Simulation summary

| compound | space group | system | method | remark | result |
|---|---|---|---|---|---|
| amorphous 2:1:2 indium-gallium-zinc oxide | - | O atom (bonded to 3 In and 1 Zn; 3.97 Å from the defect) at interstitial H (charge -1; as a hydroxyl; nearest metals Ga at 2.4 Å, Zn at 2.4 Å, Zn at 2.6 Å, Zn at 2.7 Å and Zn at 2.9 Å) | HSE06 on r²SCAN geometries | such values missed their lab check; a learned potential made the glass; metals trap two of the electrons, and in HSE06 such forms are almost never as stable as charge +1; includes a lasting rearrangement of the glass | ¹⁷O quadrupolar coupling constant C_Q -2.30 MHz |
| SiO2/Si3N4 | - | N atom (bonded to 3 Si at 1.71 to 1.76 Å; 1.8 Å from the defect's centre; 2.2 Å into the amorphous Si3N4 from the interface) at a Si dangling bond (backed by two N and one O) (charge +1; 1.9 Å into the amorphous Si3N4 from the interface) in a stack | PBEsol ΔSCF on HSE06 geometries | atoms' shifts narrowly missed their lab check; one small model of the interface | N 1s core-level shift relative to the same atom in the defect-free structure 1.13 eV; initial-state part of the defect-induced N 1s BE shift (same atom, with vs. without the defect) 1.18 eV; contribution of final-state screening to the nitrogen 1s XPS shift compared with the same atom without the defect -0.05 eV |
| initially bare β-Si3N4(10-10), after replacing 4.5 N per nm² by 3 Cl each | - | 1.32 nm² cell | r²SCAN+rVV10 | a rebuilt layer, which a real surface needn't reach | mean Bader charge per added chlorine atom bonded to 1 Si -0.77 e; mean Cl-Si bond length for added Cl bonded to 1 Si 2.034 angstrom |
| amorphous In-Ga oxide (In:Ga = 1:5) | - | O atom (bonded to 3 Ga; 3.26 Å from the defect) at interstitial H (charge -1; as a hydroxyl; nearest metals Ga at 2.5 Å, Ga at 2.5 Å, Ga at 2.7 Å, Ga at 3.0 Å and Ga at 3.1 Å) | LAK on r²SCAN geometries | such values missed their lab check; a learned potential made the glass; metals trap two of the electrons, and in HSE06 such forms are almost never as stable as charge +1; includes a lasting rearrangement of the glass | ¹⁷O quadrupolar coupling constant C_Q 5.97 MHz |
| the gas-phase reaction BH3 → BH + H2 | - | - | optB88-vdW//ωB97M-V | the same calculation in ωB97M-V missed its lab check on main-group barriers; the saddle lies below the separated products | activation enthalpy at 298 K (one step) 347.6 kJ mol⁻¹ |
| TiAlN2 | I41/amd | F trapped at a vacancy of Al | RPBE on rescaled r²SCAN geometries | not checked against measurements; the lone vacancy reconstructs, with one Ti atom moved from its own site to a site of Al | log10 of the vacancy-to-host-atom ratio at which half of the fluorine is trapped at 100 °C -13.3; log10 of the vacancy-to-host-atom ratio at which half of the fluorine is trapped at 400 °C -7.5; log10 of the vacancy-to-host-atom ratio at which half of the fluorine is trapped at 800 °C -4.7 |
| the gas-phase silylation HfF4 + SiH4 → Hf(SiH3)F3 + HF | - | - | ωB97X-D3(BJ) | - | ΔS‡ (298 K, 1 bar, singlet path, vs. separated reactants) -118.5 J/(mol K); ZPE contribution to ΔH‡ relative to the separated reactants on the singlet surface -0.3 kJ mol⁻¹ |
| amorphous In-Ga-Zn oxide (In:Ga:Zn = 3:1:2) | - | O atom (of a hydroxyl; neighbours Ga at 1.91 Å (which has 4 O), Zn at 1.92 Å (4 O); H at 0.988 Å; 0.99 Å from the defect) at interstitial H (charge +1; as a hydroxyl; nearest metals Zn at 2.2 Å, Ga at 2.5 Å, Ga at 2.8 Å, Zn at 2.8 Å and In at 3.0 Å) | HSE06 ΔSCF on r²SCAN geometries | a learned potential made the glass; without the cell's charged background, about 0.2 eV higher per unit of positive charge | O 1s binding energy relative to the average for oxygen in the defect-free film 1.70 eV |
| rock-salt phase of Al0.67Sc0.33N containing 12.5 at.% Ca (cation basis) with a compensating N-site vacancy fraction of 4.17% | - | stress-free, Al26Sc16Ca6N46 SQS supercell, one configuration | HSE06 on r²SCAN+rVV10 geometries | not checked against measurements | valence band edge relative to the wurtzite VBM, with levels aligned at the anions 0.52 eV; lowest unoccupied level relative to that of the wurtzite phase, aligned at the anions 0.01 eV |
| bare Cu(111) | - | reaction Hf(NMe2)4 → C8H23HfN4* + H* (by C-H scission; Hf(NMe2)4 = tetrakis(dimethylamido)hafnium) at a full inhibitor layer of 1-hexyne (bound by BuCCH → C6H9* + ½ H2; 6.1 per nm²), 1.48 nm² cell, gas at 10 Pa | transition-state theory on r²SCAN+rVV10 | not checked against measurements; a surface atom is drawn up, over an unknown barrier; from a constrained structure, not a true saddle; the final products' energy is unknown; with estimated vibrations | base-10 logarithm of the per-site net rate in s⁻¹ at 150 °C, assuming no competing reactions -53.3; base-10 logarithm of the per-site net rate in s⁻¹ at 250 °C, assuming no competing reactions -44.1; base-10 logarithm of the per-site net rate in s⁻¹ at 350 °C, assuming no competing reactions -37.9 |
| gas-phase reaction Ba(EtCp)2 → Ba(EtCp) + EtCp | - | - | ωB97M(2)//PBE0-D3(BJ) | not checked against measurements | BDE at 298 K 372.0 kJ mol⁻¹ |
| bare monoclinic HfO2(-111) | - | ligand transfer O* + NbF5 → O-NbF4* + F*, which hands F to a top Hf atom (originally bonded to 6 O), 1.31 nm² cell | ωB97M-V//r²SCAN+rVV10 | not checked against measurements | adsorption energy of the unreacted molecule (negative = exothermic) -3.58 eV; energy change from the separated reactants to the product -3.49 eV; E_rxn at the lowest-energy site found, separated reactants → product -3.95 eV |
| amorphous-phase Ga2O3 | - | O atom (bonded to 3 Ga; 3.01 Å from the defect) at an O vacancy (charge +2; the missing O was bonded to 3 Ga; nearest metals Ga at 2.4 Å, Ga at 2.4 Å, Ga at 3.0 Å, Ga at 3.2 Å and Ga at 3.5 Å) | LAK on r²SCAN geometries | such values missed their lab check; a learned potential made the glass; includes a lasting rearrangement of the glass | ¹⁷O quadrupolar coupling constant C_Q 4.69 MHz |
| a 5-layer stack of BN in Ab Bc Ca Ab Ca stacking | - | sites lettered from the bottom, anions in capitals | rev-vdW-DF2 | not checked against measurements | in-plane lattice constant held at the single-layer value 2.509 angstrom; Eb per interface 21.30 meV/Å²; electrostatic potential difference (vacuum above minus vacuum below) 282.9 mV; 2D electric polarization along the upward surface normal 2.505 pC/m |
| shorted metal-ferroelectric-metal structure of Pca2_1 Hf0.5Zr0.5O2(001) with Pt(110) as top and bottom electrodes | - | 8 cation planes thick, ordered alloy, fcc Pt strained to fit the film, abrupt single-domain model, polarization counted from cubic fluorite, polarized from bottom to top, with one O vacancy in the outermost layer at the top interface, one per 79 Å², neutral cell | r²SCAN+rVV10 | not checked against measurements; the electrode is strained by up to 5.7%; an electrode reconstructed; includes a change in the film far from the defect | energy of vacancy formation (uncorrected, O2 reservoir at 0 K) 3.08 eV |
| clean (110) surface of NiAl | - | O atom (in OH; bonded to H, and to Al and Ni of the surface; donating an H bond to O) of reacted acetic acid (split into C2H3O (on Al and Ni) and OH (on Al and Ni)), surface coverage 1.08 nm⁻² | PBEsol ΔSCF on r²SCAN+rVV10 geometries | not checked against measurements; other products may be lower | ΔBE(O 1s) vs. O bonded to H and C in AcOH(g), bare-surface work function added -3.94 eV |